Computed values

Within r²SCAN ΔSCF, an In atom (neighbours O at 2.08, 2.08, 2.18, 2.18 and 2.25 Å; nearest metal Zn at 2.96 Å; 3.48 Å from the defect) at an O vacancy (charge +2; the missing O was bonded to 2 In and 1 Ga; nearest metals In at 2.5 Å, In at 2.6 Å, Ga at 2.6 Å, Ga at 3.2 Å and Zn at 3.2 Å) in a-InGaZnO4 cooled at a rate of 3 × 10¹² K/s (remark: not checked against measurements; a learned potential made the glass; without the cell's charged background, about 0.2 eV higher per unit of positive charge) is found to have a core-level In 3d binding-energy shift (relative to its element's mean in the defect-free film) of 0.05 eV.